## single Ru adatom on the Mo(110) surface alloy with 25 at.% Cu in the outermost layer
r2SCAN+rVV10 results
remark: not checked against measurements; the added element's arrangement is assumed
hopping diffusion barrier in the easiest direction: 0.976 eV
barrier for exchange with a surface atom: 1.056 eV

## C54 TiSi2 (Fddd), Ge migration by the vacancy mechanism, path: the lowest for long-range travel along one line, on Ti's site, paired with a vacancy of Ti
RPBE results
remark: a rival form or path lies close; not checked against measurements
lowest principal value of the saddle's elastic dipole less the ground state's orientation average (positive if it expands the crystal): 6.6 eV
middle principal value of the saddle's elastic dipole less the ground state's orientation average (positive if it expands the crystal): 12.3 eV
highest principal value of the saddle's elastic dipole less the ground state's orientation average (positive if it expands the crystal): 15.0 eV